1. a-SiO2 (4.1 OH/nm²), reaction O-H* + Ni(dmap)2 → O-Ni(dmap)* + Hdmap (Ni(dmap)2 = bis(1-dimethylamino-2-propoxo)nickel), slab cell with a surface area of 1.45 nm²: HSE06-D3(BJ)//r2SCAN+rVV10 (remark: r2SCAN+rVV10 missed its lab check on barriers; a spin crossing wasn't calculated; a structure isn't fully relaxed; an unconfirmed saddle; its electronic state is in doubt; one patch of a glass that a learned potential made; the path was followed in a higher electronic state; the slab has a lower form) activation barrier (from the adsorbed state) 0.25 eV, transition-state energy (relative to the separated reactants) -1.81 eV
2. bare TiN(100), reaction C2H5S* → C2H5* + S* at a full inhibitor layer of diethyl disulfide (bound by Et2S2 → 2 C2H5S*; 2.8 per nm²), 1.78 nm² cell: optB88-vdW//r2SCAN+rVV10 (remark: r2SCAN+rVV10 missed its lab check on layers' densities and losses; a lower path may exist) activation barrier 1.90 eV
3. a-Si3N4 with chemisorbed WF5 (NH2: 4.3 nm⁻², NH: 4.3 nm⁻², formed via N-H* + WF6 → N-WF5* + HF), reaction WF5* + H2 → WHF4* + HF, slab cell with a surface area of 1.16 nm²: rev-vdW-DF2//r2SCAN+rVV10 (remark: not checked against measurements; its edge-sharing tetrahedra may be unusually reactive; one patch of a glass that a learned potential made; the precursor's own reaction is doubtful; the slab has a lower form) activation barrier (from the adsorbed state) 1.23 eV, transition-state energy (relative to the separated reactants) 1.15 eV, reaction energy (from the separated reactants to the adsorbed products) 0.86 eV, reaction energy (from the separated reactants to the separated products, with the surface annealed) 1.16 eV, desorption energy of the gaseous product 0.63 eV
4. clean molybdenum (110) surface, reaction C3H4F3S* → C3H4F3* + S* at a full inhibitor layer of CF3C2H4SH (bound by CF3C2H4SH → C3H4SF3* + ½ H2; 5.9 per nm²), slab cell with a surface area of 1.54 nm²: RPBE//r2SCAN+rVV10 (remark: r2SCAN+rVV10 missed its lab check on layers' densities and losses; the top and products are at different molecules of the layer) activation barrier 0.76 eV